Computed values

scandium indium nitride ScInN2 [P3m1, trigonal], biaxial ε_∥ = -1%, (0001) plane by PBE => energy difference ΔE with respect to the unstrained lattice 2.176 meV per atom, average in-plane stress (tensile positive) -2.230 GPa
T2-MgAl2C2, under uniaxial strain of -2% in the [11-20] direction by PBEsol => energy difference ΔE with respect to the unstrained lattice 3.758 meV per atom, longitudinal stress in uniaxial tension (+) or compression (−) -5.318 GPa
cubic Li2S, -3% strain along [111], no Poisson relaxation by PET-OMAD-S (machine-learned potential) => energy difference ΔE with respect to the unstrained lattice 3.699 meV per atom, longitudinal stress in uniaxial tension (+) or compression (−) -2.746 GPa
scandium gallium aluminum nitride ScGaAl2N4 [P-42m, tetragonal], (001) biaxial strain, ε_∥ = +3.6%, ε_⊥ = 0 by PW91 => energy difference ΔE with respect to the unstrained lattice 32.56 meV per atom, average in-plane stress (tensile positive) 11.51 GPa
magnesium zinc oxide MgZnO2 [P3m1, trigonal], under uniaxial strain of +4.5% in the [0001] direction by PBEsol+D3 => energy difference ΔE with respect to the unstrained lattice 6.387 meV per atom, longitudinal stress in uniaxial tension (+) or compression (−) 4.524 GPa
wurtzite GaN [P6_3mc, hexagonal], biaxial ε_∥ = -0.75%, (0001) plane by PBEsol => energy difference ΔE with respect to the unstrained lattice 1.814 meV per atom, average in-plane stress (tensile positive) -3.309 GPa
MgAl2O4 spinel, biaxial ε_∥ = -4.5%, (001) plane by rigid-ion Morse (force field) => energy difference ΔE with respect to the unstrained lattice 28.41 meV per atom, average in-plane stress (tensile positive) -11.53 GPa
AlBNP [P3m1, trigonal], biaxial ε_∥ = +0.8%, (0001) plane by PET-MAD-S 1.6 (machine-learned potential) => energy difference ΔE with respect to the unstrained lattice 1.867 meV per atom, average in-plane stress (tensile positive) 3.217 GPa